Computed values

Q: What does r2SCAN+rVV10//rev-vdW-DF2 give for the surface reaction CH3CH(CH3)OH_ads → CH3C(CH3)OH_ads + H_ads on Ru(0001) with 2.0 × 10¹⁴ cm⁻² of preadsorbed CH2CHCHCH2 (simulation cell of 1.02 nm² in the surface plane) (remark: the same calculation in rev-vdW-DF2 missed its lab check on clean surfaces' barriers; any barrier to entering the layer is left out)?
A: The TS energy vs. gas-phase reactant is 0.06 eV.

Q: What does RPBE//rev-vdW-DF2 give for the SiH2Cl2* → SiH2Cl* + Cl* step on CoSi2(111) with Si termination and 9.0 Cl per nm² preadsorbed (simulation cell of 1.12 nm² in the surface plane) (remark: the barrier may be too high, as the path starts above the reactants' lowest state; may include a further rebuilding of the surface)?
A: The TS energy vs. gas-phase reactant is 5.25 eV.

Q: What does r2SCAN+rVV10//rev-vdW-DF2 give for the reaction Co(acac)3* → Co(acac)2* + acac* on Co/Si-terminated CoSi(100) precovered with 14.1 Si per nm² (1.56 nm² cell, acac: acetylacetonate) (remark: the same calculation in rev-vdW-DF2 missed its lab check on clean surfaces' barriers; the energy of spin polarization is rev-vdW-DF2's; the slab's lower magnetic state isn't used)?
A: The TS energy vs. gas-phase reactant is -0.35 eV.

Q: What does rev-vdW-DF2 give for the reaction CH3OH* → CH3O* + H* on Rh(211) precovered with 9.4 CO per nm² (1.07 nm² cell) (remark: this method missed its lab check on clean surfaces' barriers; the layer rearranges into a higher form than its reference, and a lower one may exist; any barrier to entering the layer is left out)?
A: The TS energy vs. gas-phase reactant is 0.13 eV.

Task: estimate the r2SCAN+rVV10//rev-vdW-DF2 result for the reaction Ir(MeCp)(cod)* → Ir(cyclo[CCH2CH2CHCHCH2CH2CH])(MeCp)* + H* on Ir(111) precovered with 7.4 O per nm² (1.61 nm² cell, cod: 1,5-cyclooctadiene) (remark: the same calculation in rev-vdW-DF2 missed its lab check on clean surfaces' barriers; any barrier to entering the layer is left out).
Answer: TS energy vs. gas-phase reactant -0.41 eV

Task: estimate the rev-vdW-DF2 result for the reaction Mo((CH3)3CN)2Cl2* → Mo((CH3)3CN)2Cl* + Cl* on Mo(110) precovered with 14.3 Al per nm² (1.75 nm² cell) (remark: this method missed its lab check on clean surfaces' barriers).
Answer: TS energy vs. gas-phase reactant -2.51 eV

Task: estimate the RPBE//rev-vdW-DF2 result for the reaction Ti(N(CH3)2)3(Cp)* → Ti(cyclo[CCHCHCHCH])(N(CH3)2)3* + H* on Si-terminated C54-TiSi2(111) precovered with 2.8 (Cp) per nm² (1.82 nm² cell).
Answer: TS energy vs. gas-phase reactant 3.58 eV

Q: What does RPBE//rev-vdW-DF2 give for the reaction Pt(CH3)3(Cp)* → Pt(CH3)2(Cp)* + CH3* on Si-terminated PtSi(011) (axes b < a < c) precovered with 3.8 N(CH3)2 per nm² (simulation cell of 1.58 nm² in the surface plane)?
A: The TS energy vs. gas-phase reactant is 1.89 eV.